First-principles data

Within DFT-r2SCAN, He at a vacancy trap on the C sublattice of TaC (tantalum carbide) (Fm3̄m, no. 225) (remark: not checked against measurements) is found to have a log₁₀ cv for 50% He trapping at 100 °C (cv in vacancies per host atom) of -29.5, a log₁₀ cv for 50% He trapping at 400 °C (cv in vacancies per host atom) of -17.0 and a log₁₀ cv for 50% He trapping at 800 °C (cv in vacancies per host atom) of -11.3.
Within ωB97X-D3(BJ), the gas-phase ligand exchange SiH(CH3)2(N(CH3)2) + Al(CH3)3 → Si(CH3)3(N(CH3)2) + AlH(CH3)2 is found to have an entropy of the singlet transition state relative to the separated reactants at 298 K and 1 bar of -234.1 J/(mol K) and a zero-point energy correction to the activation enthalpy from separated reactants (singlet pathway) of 14.6 kJ/mol.
Pd diffusion via vacancies in Ni₂Al₃ intermetallic (P3̄m1, no. 164) (on the Ni sublattice, in a pair with one Ni vacancy) was studied in RPBE on r2SCAN geometries (remark: not checked against measurements; the whole cell distorts, so it may depend on the cell's size; activation energies built on it missed their lab check), where its activation energy for migration within the (001) plane equals 2.29 eV, its upper-bound activation energy for migration in three dimensions equals 2.40 eV and its E_saddle,max (solute hops) − E_min (solute–vacancy pair) equals 2.28 eV.
An O atom (bonded to 1 In and 2 Ga; 3.59 Å from the defect) at an O vacancy (charge +2; the missing O was bonded to 2 In, 1 Ga and 1 Zn; nearest metals In at 2.3 Å, Zn at 2.3 Å, In at 2.9 Å, Ga at 2.9 Å and Ga at 3.4 Å) in amorphous In-Ga-Zn-O (In:Ga:Zn = 2:3:1) was studied in HSE06 on r2SCAN geometries (remark: such values missed their lab check; a learned potential made the glass), where its ¹⁷O QCC (C_Q) equals 6.26 MHz.
Within r2SCAN on r2SCAN+rVV10 geometries, a surface F atom (bonded to Hf, and to Al of the adsorbate; 0.1 Å above the adsorbate-free surface's top heavy atom; one of 2 alike) beside reacted AlHMe2 (split into CH3Al (on F) and CH4 (with no bond to the surface)) on fluorinated (1̄11) facet of m-HfO₂ (θ_F = 18.3 nm⁻²) (coverage 0.76 × 10¹⁴ cm⁻²) (remark: the surface is metastable, as it has a lower form; other products may be lower) is found to have a ground-state Bader charge of F of -0.82 e, a Bader charge of F with the core hole (hole charge included) of -0.02 e and a CLS_max − CLS_min for F 1s over like atoms (initial state) of 0.24 eV.
Within DFT-r2SCAN, Si_Ga point defect close to the interface of amorphous Al₂O₃ on amorphous InGaZnO₄ (0.3 Å into the amorphous InGaZnO4 from interface 2, at a site bonded to 5 O, Fermi level at the VBM of amorphous InGaZnO4, against Si and α-Ga) (remark: one site in one model; not checked against measurements) is found to have an E_f (q = +1) of -3.86 eV.
Within ωB97M-V/SMD//B3LYP-D4 with no outer waters, [Ru(C₂H₆O₇P₂)(H₂O)₄](aq) (octahedral, singlet, ligand bound by 2 phosphoryl O, protonated at alcohol O and phosphoryl O ×2; ligand, in any protonation state: 1-hydroxyethane-1,1-diphosphonate) is found to have an IAO partial charge of Ru of 0.90 e, an intrinsic atomic orbital (IAO) charge of the 1-hydroxyethane-1,1-diphosphonate ligand of -1.41 e, an IAO group charge averaged over the water ligands of 0.13 e and an intrinsic atomic orbital (IAO) charge of the most positive hydrogen of 0.435 e.
Within LC-ωPBE-D3(BJ)/SMD//B3LYP-D4, the aqueous reaction in which the ClO⁻ anion oxidizes the germanium–silicon bond of the SiGe model cluster GeH(SiH₃)(OH)-SiH₃ (extra explicit H2O: 3, etchant: 1 M, path: alternative to the lowest found, mechanism: one-step oxidation) (remark: this method missed its lab check; only the oxidant's O transfer was searched, and its Cl transfer may be much faster; ωB97M-V's barriers for Ge and SiGe are far above those from measured etch rates) is found to have a largest free energy barrier at 25 °C measured from the reactants or any preceding minimum of 73.2 kJ/mol.